First-principles data

Q: What does r2SCAN give for InAu$_{2}$Dy$_{2}$ (110) (P4/mbm, #127) (2 In termination above Dy and, on the other side, Dy termination above Au)?
A: The average surface energy is 1.29 J/m² and the mean direction-averaged surface stress (tensile positive) is 0.8 N/m.

Task: estimate the HSE06 result for a Sr–vacancy defect pair (SrHf–VO) in polar orthorhombic hafnium oxide (Pca2$_{1}$, #29).
Answer: metastable trap level E$_{t}$ − E$_{v}$ (+/0) 0.67 eV, metastable trap depth E$_{c}$ − E$_{t}$ (+/0) 5.42 eV, metastable trap level E$_{t}$ − E$_{v}$ (2-/3-) 5.67 eV, metastable trap depth E$_{c}$ − E$_{t}$ (2-/3-) 0.41 eV, metastable trap level E$_{t}$ − E$_{v}$ (3-/4-) 5.47 eV and metastable trap depth E$_{c}$ − E$_{t}$ (3-/4-) 0.62 eV

Q: What does r2SCAN give for a Hf–Si defect pair (HfSi–SiN) in beta-silicon nitride (P6$_{3}$/m, #176) (remark: some electrons of Hf_Si–Si_N(-3) may be the host's own)?
A: The trap level E$_{t}$ − E$_{v}$ (2-/3-) is 4.50 eV.

Q: What does r2SCAN give for Cu$_{2}$CaO$_{4}$ (111) (Pmna, #53) (O termination above Cu)?
A: The energy of filled surface states above the top of the valence band is 0.60 eV, the unoccupied surface-state depth (E$_{c}$ − E$_{ss}$) is 0.19 eV and the average surface stress (f$_{xx}$ + f$_{yy}$)/2 (positive in tension) is 0.4 N/m.

Q: What does r²SCAN+rVV10 give for a substitutionally disordered alloy of In$_{0.873}$Sb$_{0.127}$P (F-43m, #216)?
A: The mean nearest-neighbour In–P distance is 2.56 angstrom and the mean nearest-neighbour Sb–P distance is 2.66 angstrom.

Q: What does r2SCAN give for the (100) surface of alpha-BaZr(PO4)2 (C2/m) (ending in O over O and P, from the bulk band edges)?
A: The VBM depth below vacuum is 9.61 eV.

Q: What does r²SCAN+rVV10 give for RbTl2IrBr8 (P2/m)?
A: The density of states at the Fermi energy including spin-orbit interaction is 0.40 per eV per atom.

Task: estimate the r²SCAN+rVV10 result for GeSbTe$_{3}$ (0001) (R-3, #148) (3 Te termination above Ge).
Answer: surface energy γ 0.15 J/m²

Task: estimate the r2SCAN result for the (110) surface of Cu2HgSnSeS3 (Cm) (ending in half a plane of Hg over Se and, on the other side, ending in half a plane of Hg over S).
Answer: average surface energy 0.40 J/m² and mean direction-averaged surface stress (tensile positive) 0.0 N/m

Q: What does HSE06 give for Ba on Zr's site in Ba2Zr7O16 (R-3) (site 18f at 0.0 0.37 0.88)?
A: The trap level E$_{t}$ − E$_{v}$ (0/2-) is 1.60 eV and the trap depth E$_{c}$ − E$_{t}$ (0/2-) is 3.83 eV.

Task: estimate the r²SCAN+rVV10 with HSE06 band edges result for a vacant Te site in Ga₂CuAgTe₂Se₂ (C2).
Answer: no-phonon line energy for hole trapping by the defect in charge state +1 0.64 eV, Franck-Condon shift d$_{FC}$ for capture of a hole by a center of charge +1 0.12 eV, mean phonon energy E$_{ph}$ for capture of a hole by the +1 charge state 12 meV, classical NMP hole-capture barrier (initial charge state +1) 0.58 eV, peak photon energy emitted if hole capture by the +1 charge state is radiative 0.52 eV and emission FWHM at 300 K for hole capture in charge state +1 0.19 eV

Q: What does HSE06 give for interstitial Ru in tetragonal PbTiO3 (P4mm) (remark: further charges may be stable)?
A: The ZPL energy for electron capture by the +2 charge state is 1.73 eV and the reorganization energy for electron capture by the q = +2 defect is 1.16 eV.